DFT results

DFT-HSE06 gives the (1 0 0) facet of tetragonal CsK$_{2}$OsO$_{4}$ (I$\bar{4}$m2, #119) (9.6 Å film) an ionization energy of 3.98 eV.